DFT results

DFT (LDA) run on beryllium- and silicon-codoped wurtzite GaN, with 4.17% and 4.17% of cation sites occupied, respectively, zero external stress, random alloy modelled by one Ga₄₄Be₂Si₂N₄₈ SQS, no domain walls (remark: not checked against measurements) finished: elastic tensor component C11 = 371 GPa, elastic tensor component C12 = 138 GPa, elastic tensor component C13 = 100 GPa, elastic tensor component C33 = 413 GPa, elastic tensor component C44 = 99 GPa